Simulation summary

PBEsol predicts that a (100)-oriented surface of Ge1 Li2 Ra1 Se4 (space group I4̄2m, no. 121) (10.5 Å film) has a calculated band gap E_g of 1.65 eV.

HSE06 gives the (100) surface of CuBiO3 (space group Pnma) (13.2 Å film) a calculated band gap E_g of 0.00 eV.